Calculations on CSeY2 (space group P6_3/mmc) (temperature: 300) with derived from AMSET without the carriers' screening of phonons (r²SCAN's bands fitted to HSE06's, with spin-orbit coupling), and from the phonons' Boltzmann equation (r²SCAN) yield an n-type zT_max at 600 K with κ_lat extrapolated from 300 K of 0.2309. With derived from AMSET without the carriers' screening of phonons (r²SCAN's bands fitted to HSE06's, with spin-orbit coupling), and from the phonons' Boltzmann equation (r²SCAN), we obtain for chalcopyrite AlCuSe2 (space group I-42d) an n-type zT_max at 600 K with κ_lat extrapolated from 300 K of 0.139.